Calculated properties

K2PdBr3Cl (#38) by PBEsol → density 3.427 g/cm³, average nearest-neighbor distance ⟨dNN⟩ 2.619 Å, lattice parameter a 4.243 Å, unit cell dimension b 10.01 Å, lattice constant c 10.49 Å, average distance from Br to the nearest atom 2.427 Å